Computed values

| compound | symmetry | functional | K$_{0}$ [GPa] |
|---|---|---|---|
| LiCrRu2 | Fm-3m | PBEsol | 232 |